At the r2SCAN+rVV10 level, Ba(110) on MgO(001) (rock salt structure) shows an equilibrium interfacial distance d_0 of 3.32 Å.